Task: estimate the HSE06 result for interstitial Si near the interface of HfO2/SiO2 on Si(001) (2.5 Å into the amorphous HfO2 from interface 2, the first interface of SiO2 with HfO2, bonded to 1 Hf + 3 O at charge +2, bonded to 1 Hf + 3 O at charge 0) (remark: one site in one model; one charge is only metastable; the glass itself may hold the carrier; includes a wider rearrangement of the stack; not converged with the cell's size; this method missed its lab check).
Answer: +2/0 trap level above the silicon valence band edge 1.32 eV, depth of the (+2/0) transition level below the Si conduction band edge -0.19 eV, ε(+2/0) − E<sub>VBM</sub>, a-SiO<sub>2</sub> 4.82 eV, (+2/0) charge transition level below the CBM of amorphous SiO<sub>2</sub> 2.65 eV, ε(+2/0) − E<sub>VBM</sub>, a-HfO<sub>2</sub> 4.51 eV and (+2/0) charge transition level below the CBM of amorphous HfO<sub>2</sub> 1.04 eV